Simulation summary

compound; system; method; min. Eg^dir (G0W0, HSE06 start) [eV]; Eg^dir − Eg (HSE06+G0W0) [eV]
half-Heusler LiCaAs; start: HSE06; G0W0@HSE06; 3.48; 0.39